{"formula": "AlTaN₂O", "sg": "Fmmm", "xc": "MACE-MPA-0 (machine-learned potential)", "formation energy per atom [eV/atom]": -1.0}
{"formula": "Li2Ca2AsSb", "sg": "P4mm", "xc": "PBEsol", "formation energy per atom [eV/atom]": -0.7}
{"formula": "InAlPBi", "sg": "Pmm2", "xc": "PET-MAD-S 1.6 (machine-learned potential)", "formation energy per atom [eV/atom]": -0.2}
{"formula": "NiFe", "sg": "P4mm", "case": "started as P4mm", "xc": "optB88-vdW", "remark": "doubtful: it includes the strain energy of another functional's geometry", "formation energy per atom [eV/atom]": 0.0}
{"formula": "Ba₂MnNiO₆", "sg": "P4/mmm", "xc": "revPBE", "remark": "doubtful: it includes the strain energy of another functional's geometry", "formation energy per atom [eV/atom]": -1.8}
{"formula": "ScCu₂AlO₄", "sg": "C2/m", "xc": "MACE-MPA-0 (machine-learned potential)", "formation energy per atom [eV/atom]": -2.3}
{"formula": "WMo3", "sg": "P2/m", "xc": "PET-MAD-S 1.6 (machine-learned potential)", "formation energy per atom [eV/atom]": 0.0}
{"formula": "NaLiB₂H₈", "sg": "Amm2", "xc": "PBEsol", "formation energy per atom [eV/atom]": -0.3}